Simulation summary

With HISS, we obtain for a sheet of InSbS3 (space group C2/m) (1 layer) (remark: doubtful: the result may have an error that comes from the set-up or the analysis) a conduction-band effective mass of 0.33 m0.
Calculations on HfZr$_{2}$TiS$_{2}$O$_{6}$ (space group C2) with DFT-PBEsol (remark: doubtful) yield a conduction-band effective mass of 4.53 m0.
With DFT-r2SCAN, we obtain for ScAl$_{3}$Se$_{4}$Te$_{2}$ (space group C2) a conduction-band effective mass of 0.36 m0.
Calculations on ordered ZnTe$_{0.75}$Se$_{0.25}$ (space group I4mm) with r2SCAN+rVV10 yield a conduction-band effective mass of 0.27 m0.
Calculations on Ba$_{2}$Lu$_{2}$CuAgS$_{6}$ (space group Amm2) with PBEsol+U yield a conduction-band effective mass of 0.57 m0.
With MS2, we obtain for InAl3P2Sb2 (space group C2) a conduction-band effective mass of 0.38 m0.
With mBEEF, we obtain for In$_{3}$GaP$_{3}$Sb (space group Amm2) a conduction-band effective mass of 0.06 m0.
With DFT-PBEsol, we obtain for tetragonal rutile tin(IV) oxide a conduction-band effective mass of 0.18 m0. In experiments on it, the electron mass is 0.3 m_e (density-of-states).